Crystal, Method, "Shortest interfacial C–Rh bond, adsorbate C to surface Rh [angstrom]", "Shortest interfacial O–Rh bond, adsorbate O to surface Rh [angstrom]", Longest C-C bond length in the adsorbate [angstrom], "r_max(C–O), adsorbate-internal bonds [angstrom]"
adsorbed CH2C(O)CHC(C)O on Rh(100), rev-vdW-DF2, 2.03, 2.13, 1.51, 1.35